Calculated properties

| formula | case | method | remark | BE(Mo 3d5/2) relative to the Fermi edge with single-line experimental calibration [eV] | EB(Mo 3d5/2) − EB(substrate Mo 3d5/2) [eV] | Mo 3d5/2 BE shift from the substrate line (initial-state part only) [eV] | core-hole screening contribution to the Mo 3d5/2 BE shift relative to the substrate signal [eV] |
|---|---|---|---|---|---|---|---|
| pristine Mo(110) | surface Mo atom (bonded to 10 Mo, and to 2 C and Co of the adsorbate; 0.1 Å below the adsorbate-free surface's top heavy atom; one of 2 alike) beside intact adsorbed dicobalt hexacarbonyl tert-butylacetylene, adsorbed at an areal density of 0.65/nm² | r2SCAN ΔSCF on r2SCAN+rVV10 geometries | its lab check passed, but had no case like this; partly dissociated, with a bond stretched by over 18% | 227.38 | -0.51 | -0.50 | -0.01 |